Relaxed structures from a DFT study of these cases:
- tetrakis(dimethylamido)hafnium adsorbed on a full inhibitor layer of (dimethylamino)trimethylsilane (bound by SiMe3(NMe2) → SiC3H9* + C2H6N*; 1.1 per nm²) on Ru(0001), with a quarter layer of O in hcp hollows (2×2)
- the reaction O-[C3H9Si]* + Hf(NMe2)4 → O-Hf(NMe2)3* + [C3H9Si]NMe2 (Hf(NMe2)4 = tetrakis(dimethylamido)hafnium) at a full inhibitor layer of (dimethylamino)trimethylsilane (bound by SiMe3(NMe2) → SiC3H9* + C2H6N*; 1.1 per nm²) on Ru(0001), with a quarter layer of O in hcp hollows (2×2)
- the reaction Hf(NMe2)4 → C8H23HfN4* + H* (by C-H scission, on the surface's metal atoms; Hf(NMe2)4 = tetrakis(dimethylamido)hafnium) at a full inhibitor layer of (dimethylamino)trimethylsilane (bound by SiMe3(NMe2) → SiC3H9* + C2H6N*; 1.1 per nm²) on Ru(0001), with a quarter layer of O in hcp hollows (2×2)
- tetrakis(dimethylamido)hafnium adsorbed on a full inhibitor layer of (dimethylamino)trimethylsilane (bound by SiMe3(NMe2) → SiC3H9* + C2H6N*; 1.1 per nm²), less one molecule per cell, on Ru(0001), with a quarter layer of O in hcp hollows (2×2)
- the reaction Hf(NMe2)4 → C8H23HfN4* + H* (by C-H scission, on the surface's metal atoms; Hf(NMe2)4 = tetrakis(dimethylamido)hafnium) at a full inhibitor layer of (dimethylamino)trimethylsilane (bound by SiMe3(NMe2) → SiC3H9* + C2H6N*; 1.1 per nm²), less one molecule per cell, on Ru(0001), with a quarter layer of O in hcp hollows (2×2)

They can include metastable forms and reference structures, such as a clean host or a free molecule. Learned potentials proposed many of the starting structures, and made any amorphous part.

A slab (C18H54HfN6O7Ru112Si2), relaxed in r2SCAN+rVV10 with the first 56 atoms held:
200
Lattice="14.2712 0 0 -7.1356 12.3592 0 0 0 30" pbc="T T F"
Ru 4.077 0.589 6
Ru 11.213 0.589 6
Ru -0.51 1.471 6
Ru 6.626 1.471 6
Ru 2.039 2.354 6
Ru 9.174 2.354 6
Ru 4.587 3.237 6
Ru 11.723 3.237 6
Ru 0 4.12 6
Ru 7.136 4.12 6
Ru 2.548 5.003 6
Ru 9.684 5.003 6
Ru -2.039 5.885 6
Ru 5.097 5.885 6
Ru 0.51 6.768 6
Ru 7.645 6.768 6
Ru -4.078 7.651 6
Ru 3.058 7.651 6
Ru -1.529 8.534 6
Ru 5.607 8.534 6
Ru 1.019 9.417 6
Ru 8.155 9.417 6
Ru -3.568 10.299 6
Ru 3.568 10.299 6
Ru -1.019 11.182 6
Ru 6.116 11.182 6
Ru -5.606 12.065 6
Ru 1.529 12.065 6
Ru 5.606 0.294 8.126
Ru 12.742 0.294 8.126
Ru 1.019 1.177 8.126
Ru 8.155 1.177 8.126
Ru 3.568 2.06 8.126
Ru 10.703 2.06 8.126
Ru -1.019 2.943 8.126
Ru 6.116 2.943 8.126
Ru 1.529 3.826 8.126
Ru 8.665 3.826 8.126
Ru 4.078 4.708 8.126
Ru 11.213 4.708 8.126
Ru -0.51 5.591 8.126
Ru 6.626 5.591 8.126
Ru 2.039 6.474 8.126
Ru 9.174 6.474 8.126
Ru -2.549 7.357 8.126
Ru 4.587 7.357 8.126
Ru 0 8.239 8.126
Ru 7.136 8.239 8.126
Ru -4.587 9.122 8.126
Ru 2.548 9.122 8.126
Ru -2.039 10.005 8.126
Ru 5.097 10.005 8.126
Ru 0.51 10.888 8.126
Ru 7.645 10.888 8.126
Ru -4.077 11.771 8.126
Ru 3.058 11.771 8.126
Ru 4.075 0.593 10.207
Ru 11.226 0.608 10.233
Ru 9.186 2.356 10.218
Ru 11.728 3.212 10.236
Ru -2.034 5.908 10.246
Ru 5.09 5.895 10.208
Ru -4.089 7.65 10.229
Ru 1.022 9.401 10.211
Ru 3.559 10.261 10.244
Ru 6.639 1.445 10.26
Ru -0.517 1.468 10.258
Ru 2.045 2.345 10.277
Ru 4.563 3.241 10.274
Ru 0 4.106 10.25
Ru 7.162 4.163 10.26
Ru 2.552 4.99 10.26
Ru 9.667 5.003 10.276
Ru 0.503 6.771 10.288
Ru 7.629 6.752 10.275
Ru 3.058 7.65 10.265
Ru -1.528 8.51 10.268
Ru 5.585 8.528 10.273
Ru 8.169 9.411 10.261
Ru -3.616 10.31 10.272
Ru -1.006 11.205 10.269
Ru 6.109 11.181 10.254
Ru -5.596 12.073 10.263
Ru 1.506 12.065 10.26
Ru 12.708 0.296 12.319
Ru 8.107 1.096 12.34
Ru 0.955 1.196 12.297
Ru 10.734 2.053 12.312
Ru -1.066 2.933 12.333
Ru 6.128 2.936 12.257
Ru 1.554 3.778 12.319
Ru 11.282 4.687 12.281
Ru -0.556 5.614 12.291
Ru 9.164 6.476 12.329
Ru -2.459 7.363 12.348
Ru 4.546 7.382 12.344
Ru -0.062 8.208 12.346
Ru 7.099 8.27 12.293
Ru -2.024 10.005 12.262
Ru 5.074 10.019 12.317
Ru 7.639 10.887 12.28
Ru 3.11 11.755 12.256
Ru 5.699 0.287 12.351
Ru 3.547 2.088 12.359
Ru 8.635 3.922 12.422
Ru 4.082 4.702 12.352
Ru 2.622 9.075 12.356
Ru -4.612 9.217 12.443
Ru 0.486 10.985 12.351
Ru -4.126 11.734 12.439
Ru 6.688 5.587 12.537
Ru 2.013 6.428 12.475
H 3.28 3.532 13.442
O 9.188 2.307 13.505
O -4.036 7.623 13.548
O 1.037 9.467 13.485
O 4.151 0.613 13.559
O 4.977 5.934 13.775
O 4.506 11.49 13.887
O -1.754 4.193 13.979
N 7.638 4.584 14.114
N -4.365 10.479 14.103
H 6.028 3.087 14.196
C 1.208 5.357 14.158
H -2.246 10.134 14.33
H 1.466 4.294 14.37
H 0.178 5.532 14.485
H 7.827 10.839 14.455
H 6.096 7.931 14.593
N 2.106 6.326 14.653
C 6.891 3.521 14.773
H 8.911 6.149 14.76
H 0.477 7.678 14.85
C -3.178 10.251 14.923
C -5.49 10.725 15.002
H 7.55 2.702 15.075
C 8.342 5.315 15.171
H 9.566 1.097 15.27
H 2.653 2.893 15.328
C 1.365 7.357 15.405
H 1.744 11.839 15.406
H 10.201 3.071 15.492
H 4.034 9.155 15.506
H -3.288 9.333 15.511
Si 4.159 11.632 15.511
H 4.045 1.865 15.632
H 6.369 3.926 15.637
Si -1.92 4.3 15.627
H -3.205 6.424 15.593
C 6.395 7.917 15.649
H 1.99 8.231 15.567
H -2.997 11.11 15.58
H -5.331 11.652 15.569
H 13.141 0.925 15.68
H 9.027 4.645 15.693
H -1.487 6.755 15.719
H 7.474 7.706 15.69
H -5.621 9.886 15.696
C 9.671 0.142 15.773
Hf 4.023 5.774 15.792
H 0.087 2.872 15.909
H 7.604 5.692 15.885
H 6.269 8.941 16.03
C 3.431 2.671 16.059
C -2.278 6.082 16.059
C 10.983 3.198 16.239
C 3.899 9.946 16.248
C 12.799 0.074 16.274
H 6.475 11.701 16.299
N 4.222 3.838 16.389
H 1.06 6.946 16.37
N 5.618 6.962 16.414
H 11.367 2.207 16.477
C -0.342 3.72 16.451
H 0.422 4.492 16.524
H 2.883 9.875 16.641
H 9.51 0.291 16.847
H 2.933 2.271 16.958
H -2.374 6.196 17.143
H 4.591 9.752 17.068
H 10.534 3.603 17.152
H 12.628 0.409 17.3
H 5.701 2.65 17.326
H -0.56 3.38 17.468
C 5.075 3.533 17.524
N 3.053 6.131 17.607
H 5.744 4.363 17.76
C 6.063 7.03 17.797
H 3.593 8.144 17.814
H 2.307 4.179 17.913
H 7.117 6.719 17.893
H 6.006 8.059 18.187
C 2.96 7.402 18.288
H 1.929 7.795 18.303
H 4.479 3.315 18.423
C 2.298 5.163 18.378
H 5.455 6.396 18.44
H 1.245 5.469 18.492
H 3.271 7.31 19.342
H 2.7 5.07 19.4

A slab (C10H30N2O7Ru112Si2), relaxed in r2SCAN+rVV10 with the first 56 atoms held:
163
Lattice="14.2712 0 0 -7.1356 12.3592 0 0 0 25" pbc="T T F"
Ru 4.077 0.589 6
Ru 11.213 0.589 6
Ru -0.51 1.471 6
Ru 6.626 1.471 6
Ru 2.039 2.354 6
Ru 9.174 2.354 6
Ru 4.587 3.237 6
Ru 11.723 3.237 6
Ru 0 4.12 6
Ru 7.136 4.12 6
Ru 2.548 5.003 6
Ru 9.684 5.003 6
Ru -2.039 5.885 6
Ru 5.097 5.885 6
Ru 0.51 6.768 6
Ru 7.645 6.768 6
Ru -4.078 7.651 6
Ru 3.058 7.651 6
Ru -1.529 8.534 6
Ru 5.607 8.534 6
Ru 1.019 9.417 6
Ru 8.155 9.417 6
Ru -3.568 10.299 6
Ru 3.568 10.299 6
Ru -1.019 11.182 6
Ru 6.116 11.182 6
Ru -5.606 12.065 6
Ru 1.529 12.065 6
Ru 5.606 0.294 8.126
Ru 12.742 0.294 8.126
Ru 1.019 1.177 8.126
Ru 8.155 1.177 8.126
Ru 3.568 2.06 8.126
Ru 10.703 2.06 8.126
Ru -1.019 2.943 8.126
Ru 6.116 2.943 8.126
Ru 1.529 3.826 8.126
Ru 8.665 3.826 8.126
Ru 4.078 4.708 8.126
Ru 11.213 4.708 8.126
Ru -0.51 5.591 8.126
Ru 6.626 5.591 8.126
Ru 2.039 6.474 8.126
Ru 9.174 6.474 8.126
Ru -2.549 7.357 8.126
Ru 4.587 7.357 8.126
Ru 0 8.239 8.126
Ru 7.136 8.239 8.126
Ru -4.587 9.122 8.126
Ru 2.548 9.122 8.126
Ru -2.039 10.005 8.126
Ru 5.097 10.005 8.126
Ru 0.51 10.888 8.126
Ru 7.645 10.888 8.126
Ru -4.077 11.771 8.126
Ru 3.058 11.771 8.126
Ru 4.075 0.597 10.217
Ru 11.224 0.61 10.245
Ru 9.184 2.355 10.229
Ru 11.717 3.209 10.239
Ru 0 4.114 10.243
Ru -2.026 5.908 10.234
Ru 5.09 5.893 10.221
Ru -4.083 7.646 10.231
Ru 1.012 9.412 10.214
Ru 3.563 10.266 10.242
Ru 6.641 1.441 10.271
Ru -0.517 1.468 10.26
Ru 2.043 2.35 10.265
Ru 4.557 3.242 10.279
Ru 7.165 4.156 10.273
Ru 2.555 4.982 10.256
Ru 9.66 4.993 10.282
Ru 0.496 6.779 10.261
Ru 7.633 6.758 10.271
Ru 3.071 7.656 10.281
Ru -1.521 8.5 10.27
Ru 5.588 8.523 10.261
Ru 8.17 9.414 10.252
Ru -3.614 10.31 10.27
Ru -1 11.205 10.276
Ru 6.103 11.184 10.256
Ru -5.593 12.075 10.262
Ru 1.507 12.063 10.277
Ru 12.71 0.309 12.327
Ru 0.967 1.207 12.297
Ru 10.722 2.055 12.344
Ru -1.05 2.945 12.315
Ru 6.116 2.933 12.262
Ru 1.584 3.803 12.307
Ru 11.276 4.696 12.27
Ru -0.533 5.581 12.324
Ru 2.003 6.428 12.276
Ru 9.159 6.472 12.324
Ru 7.108 8.287 12.279
Ru -2.023 10 12.262
Ru 5.07 9.997 12.329
Ru 7.64 10.889 12.277
Ru 3.116 11.751 12.272
Ru 5.698 0.285 12.36
Ru 8.105 1.092 12.367
Ru 3.526 2.136 12.369
Ru 3.998 4.653 12.36
Ru -2.461 7.356 12.351
Ru 4.539 7.445 12.372
Ru -0.064 8.163 12.363
Ru 2.598 9.069 12.36
Ru -4.613 9.217 12.44
Ru 0.482 10.963 12.372
Ru -4.128 11.726 12.43
Ru 8.627 3.92 12.475
Ru 6.702 5.59 12.461
O 4.131 0.655 13.538
O 4.999 5.907 13.534
O -4.034 7.619 13.547
O 1.004 9.401 13.514
O 9.172 2.289 13.554
O -1.523 4.422 13.861
O 4.551 11.44 13.881
N 7.56 4.656 14.142
N -4.365 10.475 14.1
H 6.072 3.033 14.216
H -2.258 10.055 14.325
H 7.837 10.903 14.441
H 8.892 6.196 14.739
C 6.737 3.677 14.847
C -3.179 10.243 14.919
C -5.496 10.709 14.993
C 8.2 5.477 15.176
H 7.369 2.98 15.407
H 1.853 11.737 15.439
H 6.034 4.183 15.518
Si -1.493 4.474 15.53
H 3.203 9.087 15.475
H -3.314 9.354 15.546
H -2.961 11.121 15.536
Si 4.271 11.319 15.527
H 9.854 0.91 15.553
H 10.537 3.442 15.626
H 0.968 4.655 15.612
H -1.201 6.921 15.638
H -5.675 9.833 15.631
H -5.314 11.591 15.621
H 7.435 6.025 15.737
H -2.912 6.496 15.654
H 4.949 8.937 15.691
H 13.356 0.478 15.777
H 11.8 2.235 15.803
H 0.454 2.973 15.753
H 8.757 4.838 15.873
C 2.701 12.239 15.915
C -1.93 6.211 16.04
C 4.072 9.524 15.976
C 11.504 3.243 16.098
C 0.223 3.995 16.068
C 5.77 12.044 16.382
H 6.53 11.277 16.545
H 2.521 12.256 16.995
H -1.943 6.313 17.129
H 3.925 9.418 17.055
H 11.371 3.254 17.183
H 0.337 4.051 17.154
H 12.65 0.109 17.356

A slab (C10H30N2O7Ru112Si2), relaxed in r2SCAN+rVV10 with the first 56 atoms held:
163
Lattice="14.2712 0 0 -7.1356 12.3592 0 0 0 25" pbc="T T F"
Ru 4.077 0.589 6
Ru 11.213 0.589 6
Ru -0.51 1.471 6
Ru 6.626 1.471 6
Ru 2.039 2.354 6
Ru 9.174 2.354 6
Ru 4.587 3.237 6
Ru 11.723 3.237 6
Ru 0 4.12 6
Ru 7.136 4.12 6
Ru 2.548 5.003 6
Ru 9.684 5.003 6
Ru -2.039 5.885 6
Ru 5.097 5.885 6
Ru 0.51 6.768 6
Ru 7.645 6.768 6
Ru -4.078 7.651 6
Ru 3.058 7.651 6
Ru -1.529 8.534 6
Ru 5.607 8.534 6
Ru 1.019 9.417 6
Ru 8.155 9.417 6
Ru -3.568 10.299 6
Ru 3.568 10.299 6
Ru -1.019 11.182 6
Ru 6.116 11.182 6
Ru -5.606 12.065 6
Ru 1.529 12.065 6
Ru 5.606 0.294 8.126
Ru 12.742 0.294 8.126
Ru 1.019 1.177 8.126
Ru 8.155 1.177 8.126
Ru 3.568 2.06 8.126
Ru 10.703 2.06 8.126
Ru -1.019 2.943 8.126
Ru 6.116 2.943 8.126
Ru 1.529 3.826 8.126
Ru 8.665 3.826 8.126
Ru 4.078 4.708 8.126
Ru 11.213 4.708 8.126
Ru -0.51 5.591 8.126
Ru 6.626 5.591 8.126
Ru 2.039 6.474 8.126
Ru 9.174 6.474 8.126
Ru -2.549 7.357 8.126
Ru 4.587 7.357 8.126
Ru 0 8.239 8.126
Ru 7.136 8.239 8.126
Ru -4.587 9.122 8.126
Ru 2.548 9.122 8.126
Ru -2.039 10.005 8.126
Ru 5.097 10.005 8.126
Ru 0.51 10.888 8.126
Ru 7.645 10.888 8.126
Ru -4.077 11.771 8.126
Ru 3.058 11.771 8.126
Ru 4.076 0.592 10.214
Ru 11.225 0.604 10.224
Ru -0.519 1.469 10.244
Ru 9.187 2.361 10.235
Ru 5.098 5.887 10.222
Ru -4.083 7.647 10.223
Ru 1.016 9.412 10.211
Ru 8.174 9.416 10.25
Ru 6.637 1.441 10.263
Ru 2.045 2.354 10.265
Ru 4.556 3.244 10.28
Ru 11.71 3.218 10.263
Ru 0 4.115 10.25
Ru 7.169 4.158 10.273
Ru 2.55 4.991 10.254
Ru 9.67 4.988 10.266
Ru -2.029 5.895 10.261
Ru 0.497 6.773 10.259
Ru 7.631 6.756 10.264
Ru 3.055 7.648 10.285
Ru -1.527 8.504 10.277
Ru 5.59 8.529 10.252
Ru -3.612 10.307 10.273
Ru 3.561 10.276 10.255
Ru -0.999 11.206 10.276
Ru 6.116 11.19 10.263
Ru -5.587 12.068 10.25
Ru 1.517 12.054 10.283
Ru 12.755 0.317 12.327
Ru 8.099 1.102 12.35
Ru 0.953 1.199 12.29
Ru 6.109 2.94 12.259
Ru -1.009 2.958 12.293
Ru 1.559 3.766 12.301
Ru 11.262 4.678 12.286
Ru -0.561 5.602 12.304
Ru 2.002 6.432 12.325
Ru 9.174 6.473 12.314
Ru 7.11 8.288 12.279
Ru 5.092 9.942 12.288
Ru -2.023 10.005 12.266
Ru 7.623 10.888 12.282
Ru 3.109 11.767 12.289
Ru 5.702 0.284 12.358
Ru 10.765 2.047 12.411
Ru 3.533 2.131 12.361
Ru 4.011 4.633 12.351
Ru -2.441 7.327 12.358
Ru 4.566 7.445 12.362
Ru -0.058 8.185 12.351
Ru 2.644 9.113 12.362
Ru -4.611 9.215 12.44
Ru 0.488 10.975 12.37
Ru -4.128 11.72 12.434
Ru 8.643 3.925 12.474
Ru 6.722 5.582 12.451
O 4.133 0.65 13.535
O 9.13 2.307 13.544
O 5.021 5.895 13.508
O -4.022 7.612 13.538
O 1.029 9.416 13.495
O 11.266 0.491 13.843
N 7.582 4.662 14.138
N -4.348 10.464 14.103
H 6.363 2.842 14.208
O 2.073 6.455 14.247
H -2.228 10.054 14.304
H 7.858 10.852 14.478
H 8.853 6.256 14.736
C 6.735 3.695 14.832
C -3.149 10.238 14.903
C -5.467 10.682 15.018
C 8.215 5.489 15.172
H 5.862 4.185 15.273
H 0.037 4.307 15.288
H -0.82 5.85 15.285
Si 11.156 0.441 15.524
H -3.268 9.35 15.533
H -2.926 11.118 15.517
H 2.192 11.135 15.519
H 8.69 0.422 15.562
H 7.313 3.178 15.608
H 5.314 10.697 15.593
H -5.284 11.566 15.641
H 10.626 2.834 15.742
H -5.617 9.805 15.659
H 12.371 2.575 15.783
H 8.828 4.858 15.827
C -0.045 5.272 15.8
H 7.441 5.979 15.775
Si 1.596 6.171 15.779
H 6.355 12.102 15.871
H 3.007 4.165 16.042
C 2.341 12.129 15.951
C 11.412 2.18 16.129
H 0.721 8.453 16.11
C 5.379 11.665 16.099
C 2.907 5.109 16.585
H 3.875 5.616 16.556
C 1.44 7.821 16.639
H 2.399 8.345 16.635
H -0.394 5.082 16.82
H 2.215 12.047 17.035
H 11.4 2.232 17.221
H 5.326 11.492 17.177
H 2.67 4.879 17.627
H 1.112 7.717 17.677

A slab (C18H54HfN6O7Ru112Si2), relaxed in r2SCAN+rVV10 with the first 56 atoms held:
200
Lattice="14.2712 0 0 -7.1356 12.3592 0 0 0 30" pbc="T T F"
Ru 4.077 0.589 6
Ru 11.213 0.589 6
Ru -0.51 1.471 6
Ru 6.626 1.471 6
Ru 2.039 2.354 6
Ru 9.174 2.354 6
Ru 4.587 3.237 6
Ru 11.723 3.237 6
Ru 0 4.12 6
Ru 7.136 4.12 6
Ru 2.548 5.003 6
Ru 9.684 5.003 6
Ru -2.039 5.885 6
Ru 5.097 5.885 6
Ru 0.51 6.768 6
Ru 7.645 6.768 6
Ru -4.078 7.651 6
Ru 3.058 7.651 6
Ru -1.529 8.534 6
Ru 5.607 8.534 6
Ru 1.019 9.417 6
Ru 8.155 9.417 6
Ru -3.568 10.299 6
Ru 3.568 10.299 6
Ru -1.019 11.182 6
Ru 6.116 11.182 6
Ru -5.606 12.065 6
Ru 1.529 12.065 6
Ru 5.606 0.294 8.126
Ru 12.742 0.294 8.126
Ru 1.019 1.177 8.126
Ru 8.155 1.177 8.126
Ru 3.568 2.06 8.126
Ru 10.703 2.06 8.126
Ru -1.019 2.943 8.126
Ru 6.116 2.943 8.126
Ru 1.529 3.826 8.126
Ru 8.665 3.826 8.126
Ru 4.078 4.708 8.126
Ru 11.213 4.708 8.126
Ru -0.51 5.591 8.126
Ru 6.626 5.591 8.126
Ru 2.039 6.474 8.126
Ru 9.174 6.474 8.126
Ru -2.549 7.357 8.126
Ru 4.587 7.357 8.126
Ru 0 8.239 8.126
Ru 7.136 8.239 8.126
Ru -4.587 9.122 8.126
Ru 2.548 9.122 8.126
Ru -2.039 10.005 8.126
Ru 5.097 10.005 8.126
Ru 0.51 10.888 8.126
Ru 7.645 10.888 8.126
Ru -4.077 11.771 8.126
Ru 3.058 11.771 8.126
Ru 4.074 0.591 10.219
Ru 11.227 0.609 10.222
Ru -0.517 1.47 10.246
Ru 9.192 2.36 10.236
Ru 4.557 3.219 10.23
Ru 2.536 4.984 10.248
Ru 5.097 5.891 10.234
Ru 0.487 6.774 10.239
Ru -4.089 7.644 10.224
Ru 1.022 9.412 10.218
Ru 3.564 10.279 10.245
Ru 6.645 1.44 10.255
Ru 2.041 2.357 10.261
Ru 11.714 3.223 10.266
Ru 0.015 4.114 10.26
Ru 7.173 4.16 10.259
Ru 9.67 4.991 10.263
Ru -2.031 5.896 10.261
Ru 7.62 6.757 10.266
Ru 3.077 7.648 10.281
Ru -1.534 8.512 10.274
Ru 5.585 8.512 10.259
Ru 8.167 9.412 10.258
Ru -3.618 10.304 10.27
Ru -1.002 11.204 10.269
Ru 6.111 11.187 10.27
Ru -5.593 12.069 10.255
Ru 1.518 12.056 10.277
Ru 6.115 2.941 12.233
Ru 5.708 0.287 12.348
Ru 12.75 0.322 12.331
Ru 8.102 1.1 12.343
Ru 0.955 1.194 12.285
Ru 3.562 2.117 12.33
Ru -1.015 2.958 12.293
Ru 4.059 4.629 12.257
Ru 11.26 4.685 12.283
Ru -0.562 5.608 12.295
Ru 1.979 6.49 12.293
Ru 9.163 6.473 12.316
Ru -0.082 8.173 12.344
Ru 7.098 8.276 12.297
Ru 2.608 9.138 12.329
Ru -2.033 10.016 12.264
Ru 5.086 9.977 12.274
Ru 7.62 10.89 12.281
Ru 3.112 11.785 12.284
Ru 10.783 2.048 12.401
Ru 1.597 3.791 12.421
Ru -2.451 7.329 12.353
Ru -4.627 9.213 12.442
Ru 0.476 10.99 12.359
Ru -4.135 11.717 12.424
Ru 8.649 3.92 12.458
Ru 6.731 5.562 12.503
Ru 4.544 7.482 12.59
O 4.136 0.635 13.52
O 9.142 2.307 13.523
O -4.032 7.614 13.54
O 0.985 9.437 13.465
O 4.999 5.623 13.697
O 11.277 0.521 13.883
N -4.354 10.473 14.096
H 6.222 3.007 14.237
N 7.67 4.638 14.17
O 1.686 6.725 14.282
H -2.289 9.839 14.274
H 7.875 10.931 14.508
N 1.892 3.917 14.597
N 4.362 7.819 14.741
H 0.043 4.902 14.815
H 8.973 6.212 14.76
H 3.572 2.649 14.865
C 6.883 3.636 14.878
Hf 3.233 5.82 14.865
H 2.592 8.95 14.927
H 4.092 9.918 14.906
C -3.139 10.255 14.868
H 2.015 1.827 15.027
H 6.292 7.005 15.025
C -5.449 10.72 15.031
H -0.024 3.143 15.06
H 6.231 8.774 15.073
C 2.547 2.771 15.23
C 0.58 4.048 15.229
C 8.432 5.369 15.19
C 3.634 8.974 15.244
H -2.791 11.189 15.323
H 7.539 2.932 15.401
H -2.529 6.801 15.382
C 5.693 7.852 15.351
Si 11.204 0.66 15.552
H 10.379 2.972 15.612
H 12.14 2.957 15.61
H 6.208 4.115 15.598
H -3.291 9.5 15.646
H 8.765 0.5 15.701
H 9.158 4.7 15.666
H -0.292 8.392 15.686
H -5.61 9.845 15.673
H 2.324 11.246 15.723
H -5.226 11.592 15.659
H 13.61 0.337 15.886
H -0.365 10.141 15.89
H 5.66 11.13 15.938
C 11.254 2.462 16.016
H 7.757 5.748 15.969
H -0.956 6.264 15.967
C 2.456 12.263 16.097
C 5.582 12.174 16.245
H 2.583 2.916 16.321
H 0.68 4.188 16.316
C -2 6.403 16.253
H 3.653 8.974 16.346
H 5.608 7.829 16.447
C -0.311 9.187 16.432
H -2.415 5.414 16.471
N 3.234 5.755 16.915
H 0.657 9.177 16.96
H 11.264 2.584 17.104
H 5.233 5.146 17.148
H 1.271 6.489 17.065
H -4.533 8.08 17.121
H 2.37 12.239 17.188
N -1.437 9.049 17.336
H 5.585 12.211 17.338
C 2.097 6.177 17.708
Si -2.183 7.533 17.718
H -1.641 11.104 17.737
C 4.355 5.394 17.752
C -4.012 7.799 18.041
C -1.52 10.151 18.27
H 4.134 4.521 18.385
H 1.731 5.37 18.362
H 4.646 6.216 18.424
H 9.811 6.867 18.399
H 2.352 7.028 18.359
H -4.218 8.565 18.791
H -2.376 10.036 18.937
H -0.617 10.242 18.894
H -0.361 6.591 19.129
C -1.434 6.755 19.253
H -1.894 5.789 19.479
H -1.569 7.395 20.129

A slab (C13H39HfN5O7Ru112Si), relaxed in r2SCAN+rVV10 with the first 56 atoms held:
178
Lattice="14.2712 0 0 -7.1356 12.3592 0 0 0 30" pbc="T T F"
Ru 4.077 0.589 6
Ru 11.213 0.589 6
Ru -0.51 1.471 6
Ru 6.626 1.471 6
Ru 2.039 2.354 6
Ru 9.174 2.354 6
Ru 4.587 3.237 6
Ru 11.723 3.237 6
Ru 0 4.12 6
Ru 7.136 4.12 6
Ru 2.548 5.003 6
Ru 9.684 5.003 6
Ru -2.039 5.885 6
Ru 5.097 5.885 6
Ru 0.51 6.768 6
Ru 7.645 6.768 6
Ru -4.078 7.651 6
Ru 3.058 7.651 6
Ru -1.529 8.534 6
Ru 5.607 8.534 6
Ru 1.019 9.417 6
Ru 8.155 9.417 6
Ru -3.568 10.299 6
Ru 3.568 10.299 6
Ru -1.019 11.182 6
Ru 6.116 11.182 6
Ru -5.606 12.065 6
Ru 1.529 12.065 6
Ru 5.606 0.294 8.126
Ru 12.742 0.294 8.126
Ru 1.019 1.177 8.126
Ru 8.155 1.177 8.126
Ru 3.568 2.06 8.126
Ru 10.703 2.06 8.126
Ru -1.019 2.943 8.126
Ru 6.116 2.943 8.126
Ru 1.529 3.826 8.126
Ru 8.665 3.826 8.126
Ru 4.078 4.708 8.126
Ru 11.213 4.708 8.126
Ru -0.51 5.591 8.126
Ru 6.626 5.591 8.126
Ru 2.039 6.474 8.126
Ru 9.174 6.474 8.126
Ru -2.549 7.357 8.126
Ru 4.587 7.357 8.126
Ru 0 8.239 8.126
Ru 7.136 8.239 8.126
Ru -4.587 9.122 8.126
Ru 2.548 9.122 8.126
Ru -2.039 10.005 8.126
Ru 5.097 10.005 8.126
Ru 0.51 10.888 8.126
Ru 7.645 10.888 8.126
Ru -4.077 11.771 8.126
Ru 3.058 11.771 8.126
Ru 4.076 0.593 10.215
Ru 11.227 0.61 10.217
Ru -0.516 1.469 10.235
Ru 9.188 2.359 10.231
Ru 0 4.12 10.25
Ru -4.087 7.645 10.223
Ru 1.024 9.414 10.219
Ru 3.562 10.28 10.244
Ru 6.638 1.441 10.261
Ru 2.045 2.348 10.255
Ru 4.556 3.233 10.253
Ru 11.712 3.222 10.257
Ru 7.173 4.158 10.266
Ru 2.55 4.987 10.259
Ru 9.67 4.991 10.262
Ru -2.024 5.898 10.26
Ru 5.092 5.887 10.253
Ru 0.5 6.773 10.253
Ru 7.625 6.757 10.269
Ru 3.071 7.635 10.287
Ru -1.528 8.507 10.276
Ru 5.579 8.52 10.253
Ru 8.175 9.415 10.261
Ru -3.611 10.304 10.272
Ru -0.999 11.204 10.274
Ru 6.118 11.188 10.264
Ru -5.59 12.065 10.253
Ru 1.514 12.059 10.281
Ru 6.112 2.939 12.248
Ru 12.754 0.33 12.319
Ru 0.954 1.19 12.279
Ru 3.548 2.118 12.335
Ru -1.02 2.962 12.28
Ru 1.542 3.775 12.307
Ru 4.005 4.597 12.33
Ru 11.266 4.686 12.28
Ru -0.561 5.609 12.303
Ru 2 6.452 12.336
Ru 9.173 6.472 12.311
Ru 7.113 8.288 12.301
Ru 2.598 9.131 12.324
Ru -2.024 10.011 12.264
Ru 5.077 10.007 12.261
Ru 7.635 10.908 12.276
Ru 3.109 11.792 12.28
Ru 5.698 0.288 12.358
Ru 8.097 1.098 12.35
Ru 10.778 2.044 12.391
Ru -2.446 7.326 12.357
Ru -0.068 8.177 12.352
Ru -4.607 9.218 12.446
Ru 0.48 10.984 12.37
Ru -4.122 11.723 12.435
Ru 8.653 3.909 12.451
Ru 6.746 5.558 12.469
Ru 4.569 7.491 12.524
O 4.13 0.658 13.544
O 9.146 2.303 13.527
O -4.026 7.61 13.541
O 1.002 9.426 13.49
O 5.028 5.73 13.626
O 11.328 0.544 13.884
N -4.32 10.471 14.108
H 5.999 3.228 14.232
N 7.667 4.632 14.153
O 1.806 6.596 14.318
H 6.745 8.781 14.303
H -2.214 9.971 14.289
H 1.251 4.098 14.472
H 7.912 10.928 14.51
H 4.577 10.146 14.586
N 4.767 8.017 14.66
H 1.978 2.474 14.778
C 6.837 3.65 14.841
H 9.08 6.1 14.763
H 6.636 7.063 14.852
H 3.077 9.246 14.931
C -3.112 10.237 14.893
C 6.184 8.045 14.96
C -5.413 10.732 15.04
Hf 3.485 6.151 15.087
C 4.156 9.258 15.106
H 7.438 2.817 15.219
C 1.832 3.488 15.197
C 8.47 5.3 15.182
H 10.697 3.169 15.397
Si 11.412 0.809 15.539
H 12.454 3.055 15.472
N 3.064 4.136 15.544
H -2.84 11.136 15.457
H -3.253 9.386 15.568
H -5.195 11.622 15.645
H 13.836 0.49 15.694
H 6.31 4.126 15.675
H 9.134 4.573 15.663
H -5.568 9.873 15.705
H 8.99 0.602 15.858
C 11.524 2.637 15.87
H 4.23 2.421 16
H 7.818 5.719 15.96
H 6.381 8.424 15.974
H 5.897 11.308 16.015
H 2.614 11.381 15.985
H 1.156 3.374 16.064
C 12.978 0.025 16.187
H 4.33 9.406 16.181
C 9.861 0.074 16.256
C 3.808 3.321 16.477
H 11.499 2.835 16.946
H 4.625 3.891 16.928
H 1.433 6.037 17.026
N 3.424 6.726 17.066
H 9.84 0.147 17.346
H 13.071 0.203 17.263
H 3.165 2.976 17.302
H 5.332 7.482 17.493
C 2.172 6.425 17.733
C 4.371 7.304 17.981
H 1.737 7.325 18.196
H 4.021 8.266 18.394
H 2.301 5.675 18.529
H 4.56 6.643 18.843
